Computed values

Q: What does r2SCAN meta-GGA give for antiperovskite Cr<sub>3</sub>GaN (-3.6% equibiaxial strain in (001))?
A: The N(E) within ~0.2 eV of E<sub>F</sub> is 0.846 states/eV per atom, the strain energy E<sub>s</sub> is 57.75 meV per atom and the direction-averaged in-plane stress σ<sub>ip</sub> (positive for tension) is -25.40 GPa.

Task: estimate the GGA-PBEsol result for Ti4MoC5 (R-3m).
Answer: N(E) within ~0.2 eV of E<sub>F</sub> 0.258 states/eV per atom

Task: estimate the GGA-PBEsol result for AgCrSeTe (R3m, No. 160).
Answer: N(E) within ~0.2 eV of E<sub>F</sub> 0.437 states/eV per atom, Fermi-surface average of v<sub>F</sub> 3.693 10⁵ m/s, spin polarization near the Fermi level 97.00 % and highest spin magnetic moment among all atomic sites 2.903 Bohr magnetons

Task: estimate the PBE+SOC result for SrMg intermetallic (Pm-3m, No. 221).
Answer: N(E) within ~0.2 eV of E<sub>F</sub> 0.909 states/eV per atom and Fermi-surface average of v<sub>F</sub> 4.627 10⁵ m/s

Task: estimate the BLYP result for Co<sub>3</sub>NiPt<sub>4</sub> intermetallic (Im-3m, No. 229).
Answer: N(E) within ~0.2 eV of E<sub>F</sub> 1.751 states/eV per atom, spin polarization near the Fermi level -82.53 % and highest spin magnetic moment among all atomic sites 1.984 Bohr magnetons

Task: estimate the GGA-PBE result for ordered NiGe<sub>0.25</sub>Si<sub>0.75</sub> (Pm, No. 6) ((001) plane strained biaxially by +3%, remaining dimensions unchanged).
Answer: N(E) within ~0.2 eV of E<sub>F</sub> 0.287 states/eV per atom, strain energy E<sub>s</sub> 24.61 meV per atom and direction-averaged in-plane stress σ<sub>ip</sub> (positive for tension) 9.656 GPa

Q: What does rev-vdW-DF2 give for rock-salt InN?
A: The N(E) within ~0.2 eV of E<sub>F</sub> is 0.027 states/eV per atom, the G<sub>VRH</sub> is 98.47 GPa, the VRH Young's modulus is 245.5 GPa, the relative energy vs. the wurtzite polymorph is 176.1 meV per atom, the Poisson's ratio (Voigt–Reuss–Hill average) is 0.246 and the polycrystalline longitudinal elastic wave velocity v<sub>l</sub> is 5.985 km/s.

Task: estimate the r2SCAN meta-GGA result for Hf<sub>3</sub>Nb<sub>3</sub>C<sub>4</sub> (hafnium niobium carbide) (P3m1, No. 156) (pressure: 7.5 GPa).
Answer: N(E) within ~0.2 eV of E<sub>F</sub> 0.426 states/eV per atom

Q: What does r²SCAN+rVV10 give for ordered Zr<sub>0.5</sub>Ti<sub>0.5</sub>Si (Pmn2<sub>1</sub>, No. 31) (pressure: 7.5 GPa)?
A: The N(E) within ~0.2 eV of E<sub>F</sub> is 0.263 states/eV per atom.

Q: What does r²SCAN+SOC give for Pb<sub>3</sub>Si<sub>5</sub> (lead silicide) (Amm2, No. 38)?
A: The N(E) within ~0.2 eV of E<sub>F</sub> is 0.251 states/eV per atom.

Q: What does revPBE give for rock-salt YSb?
A: The N(E) within ~0.2 eV of E<sub>F</sub> is 0.141 states/eV per atom.

Q: What does GGA-PBE give for Sb<sub>2</sub>TiScO<sub>6</sub> (Pmm2, No. 25)?
A: The N(E) within ~0.2 eV of E<sub>F</sub> is 0.293 states/eV per atom, the spin polarization near the Fermi level is 44.66 % and the highest spin magnetic moment among all atomic sites is 0.250 Bohr magnetons.

Task: estimate the GGA-PBEsol result for In<sub>2</sub>CuSn intermetallic (P2<sub>1</sub>/m, No. 11).
Answer: N(E) within ~0.2 eV of E<sub>F</sub> 0.395 states/eV per atom

Task: estimate the GFN1-xTB (tight binding) result for NbWS<sub>2</sub>Se<sub>2</sub> (P-6m2, No. 187).
Answer: N(E) within ~0.2 eV of E<sub>F</sub> 0.821 states/eV per atom

Q: What does WC give for PtCu<sub>5</sub> intermetallic (C2/m, No. 12) (uniaxial [001] strain of +1%)?
A: The N(E) within ~0.2 eV of E<sub>F</sub> is 0.307 states/eV per atom, the strain energy E<sub>s</sub> is 0.562 meV per atom and the longitudinal stress in uniaxial tension (+) or compression (−) is 1.329 GPa.

Task: estimate the r2SCAN meta-GGA result for ZrSnTe<sub>4</sub> (zirconium tin telluride) (P3m1, No. 156) (fixed TiSnTe<sub>4</sub> cell).
Answer: N(E) within ~0.2 eV of E<sub>F</sub> 0.347 states/eV per atom